First-principles data

Q: What does PBE0-D3(BJ) give for the gas-phase reaction SnCl2(OH)2 → SnCl(OH)2 + Cl?
A: The length of the Sn-Cl bond to the dissociating ligand before dissociation is 2.306 Å, the total Wiberg-Mayer bond order to the leaving ligand is 0.82, the inverse compliance constant of the breaking bond is 233 N/m, the Bader charge of the leaving ligand in the reactant is -0.56 e and the ΔE_elec for dissociation into unrelaxed fragments is 367 kJ/mol.